Calculated properties

formula  space group  case  functional  remark  result
Fe₃Pd₁₃  Amm2, No. 38  -  DFT (PBEsol)  -  N(E) within ~0.4 eV of E_F 0.978 states/eV per atom; spin polarization around the Fermi energy -31.76 %; maximum local spin moment 3.314 μB
ordered Hf₀.₇₅Zr₀.₂₅Se₁.₂₅Te₀.₇₅  Cm, No. 8  -  PET-MAD-S 1.6+D3(BJ) (machine-learned potential)  -  formation energy per atom -1.3 eV/atom
CsCl-type IrAl  -  point defect Ge_Ir, substitution level 1/16  DFT (r2SCAN)  -  N(E) within ~0.4 eV of E_F 0.236 states/eV per atom
CoAgCu₃  I4mm, No. 107  point defect v_Cu⁰ (next to 4 Ag, 4 Co and 4 Cu), supercell of 25 atoms  DFT (r2SCAN)  doubtful: the cells may be in different spin or electronic states, so their differences needn't come from the stated change  N(E) within ~0.4 eV of E_F 0.419 states/eV per atom; spin polarization around the Fermi energy -35.34 %